First-principles data

Q: What does HSE03 give for HfNbW2C4 in Cmmm (at the lattice parameters of HfNbTi2C4)?
A: The DOS near EF (about ±0.2 eV) is 0.338 states/eV per atom.

Q: What does PBEsol give for Nb2Co in I4/mcm (+3% biaxial strain in the (110) plane)?
A: The DOS near EF (about ±0.2 eV) is 0.895 states/eV per atom, the strain energy Es is 19.55 meV atom⁻¹ and the average in-plane normal stress (+ tensile, − compressive) is 6.657 GPa.

Q: What does LDA give for BaPdGe3 in I4mm?
A: The DOS near EF (about ±0.2 eV) is 0.367 states/eV per atom.

Q: What does PBEsol give for La2Ga2AlAs5 in I-4m2?
A: The DOS near EF (about ±0.2 eV) is 0.160 states/eV per atom.

Q: What does N12 give for MgIn2 in C2/c?
A: The DOS near EF (about ±0.2 eV) is 0.434 states/eV per atom.

Q: What does SCAN+rVV10 give for HfTeSe in C2/m (under 4 GPa)?
A: The DOS near EF (about ±0.2 eV) is 0.132 states/eV per atom.

Q: What does HSEsol give for Ti2Zn in P-62m (remark: doubtful: the cell's symmetry or starting geometry may have kept it from a lower structure)?
A: The DOS near EF (about ±0.2 eV) is 1.015 states/eV per atom.

Task: estimate the WC result for A15 Ta3Sn (under biaxial strain of -3.6% in the (001) plane).
Answer: DOS near EF (about ±0.2 eV) 0.984 states/eV per atom

Q: What does r2SCAN give for NbReSe2Te2 in P3m1?
A: The DOS near EF (about ±0.2 eV) is 0.700 states/eV per atom, the electron spin polarization in an energy window around EF is 13.27 % and the maximum atom-resolved spin moment is 0.630 μ_B.

Q: What does r2SCAN+rVV10+SOC give for La3O2S in P-3m1 (at the lattice parameters of La3N2S)?
A: The DOS near EF (about ±0.2 eV) is 0.429 states/eV per atom.

Task: estimate the BEEF-vdW result for Ti3Sn in Pm-3m (under biaxial strain of -1.6% in the (001) plane).
Answer: DOS near EF (about ±0.2 eV) 1.483 states/eV per atom, mean magnitude of the group velocity on the Fermi surface 1.905 10⁵ m/s, strain energy Es 1.666 meV atom⁻¹ and average in-plane normal stress (+ tensile, − compressive) -0.834 GPa

Q: What does PBEsol give for CaSr4 in R-3m (on the lattice of BaSr4)?
A: The DOS near EF (about ±0.2 eV) is 1.488 states/eV per atom, the isotropically averaged Drude plasma energy is 1.823 eV, the basal-plane Drude plasma energy ħω_p is 1.740 eV, the Drude plasma energy ħω_p along the c axis is 1.980 eV, the product of resistivity and electron mean free path, averaged over directions is 42.91 10⁻¹⁶ Ω m² and the ρλ perpendicular to the c-axis is 47.51 10⁻¹⁶ Ω m².

Q: What does LDA give for MoSiN2 in P3m1?
A: The DOS near EF (about ±0.2 eV) is 0.151 states/eV per atom and the mean magnitude of the group velocity on the Fermi surface is 1.314 10⁵ m/s.

Task: estimate the PBEsol result for ZrMo2N in P4/nmm.
Answer: DOS near EF (about ±0.2 eV) 0.556 states/eV per atom, shear modulus (VRH average) 127.0 GPa, E_VRH 328.0 GPa, second-order elastic constant C11 458.5 GPa, second-order elastic constant C12 169.8 GPa and second-order elastic constant C13 155.2 GPa

Q: What does HSE06 give for Ca3MgCu2 in P4/mmm (+1% biaxial strain in the (100) plane)?
A: The DOS near EF (about ±0.2 eV) is 0.672 states/eV per atom.

Q: What does GW (G0W0 from PBEsol) give for Ti2Rh in I4/mmm (under biaxial strain of -3.6% in the (001) plane) (remark: doubtful: the average over energy may be far from the value at the Fermi level itself, and can even change the other way)?
A: The DOS near EF (about ±0.2 eV) is 0.428 states/eV per atom.